Compound & Space group & Theory & Average of the 6 shortest interatomic distances from the Y site [Å] \\
\hline
NaYAs2O7 & C2 & r²SCAN & 2.244 \\
Y$_{6}$P$_{3}$TeSe$_{2}$ & C2/m, #12 & r²SCAN & 2.902 \\
La$_{2}$YLuO$_{6}$ & P2$_{1}$/c, #14 & r²SCAN & 2.259 \\
yttrium tantalate (YTaO$_{4}$) & C2/m, #12 & r²SCAN & 2.270 \\
Sc$_{3}$In$_{2}$YN$_{6}$ & P2/m, #10 & r²SCAN & 2.330 \\
Sc$_{2}$InYN$_{4}$ & P2/m, #10 & r²SCAN & 2.374 \\
Cs3LaY2S6 & Cm & r²SCAN & 2.788 \\